Calculated properties

Formula  Symmetry  Method  Volume per atom [Å³ per atom]
La3GaAl4O12  Cm  HSE06  13.3
ordered Sn₀.₂Ge₀.₈S₀.₆Te₀.₄  R3m, No. 160  PBEsol  22.9
IrNiRu₂Cu₂  C2/m, No. 12  MACE-MPA-0 (machine-learned potential)  13.0
Ta2Mo3S10  Cm  rVV10  19.0
KLaYMnO5  Imm2  r2SCAN  14.4
Ca₃W₂N₆  I4/mmm, No. 139  MACE-MPA-0 (machine-learned potential)  13.9
LuLaO₂  R-3m, No. 166  SevenNet-l3i5 (machine-learned potential)  15.3
ordered Mg₂Si₀.₅Ge₀.₅O₄  P3m1, No. 156  r2SCAN  10.7
SrCa₂Al  P4/mmm, No. 123  SevenNet-0 (machine-learned potential)  37.0
ordered Cd₀.₈Zn₀.₂S₀.₈Te₀.₂  R3m, No. 160  HSE06  26.1
V₇Cr  I4/mmm, No. 139  PET-OMat-S (machine-learned potential)  13.2
ordered Ba₀.₅Ca₀.₅SrZnBi₂  Cm, No. 8  HSE06  34.2